DFT results

crystal & space group & case & method & remark & total energy relative to the calculation initialised with parallel magnetic moments [meV per Co atom] \\
\hline
PtCoIr$_{2}$ & P4mm, tetragonal & moments alternating up-down-up-down & GGA-PBEsol & doubtful & 117.9 \\
AlPtCoRh & Pmmm, orthorhombic & 120° magnetic spiral & HSE & doubtful & -40.41 \\
PdF2-type cobalt fluoride & - & uudd state & r²SCAN & doubtful: the cells may be in different spin or electronic states, so their differences needn't come from the stated change & -405.2 \\
Cl2 Co1 F2 Na2 & C2/m & spiral magnetic structure, 90° turn angle & GGA-PBEsol & doubtful: the cells may be in different spin or electronic states, so their differences needn't come from the stated change & -41.61 \\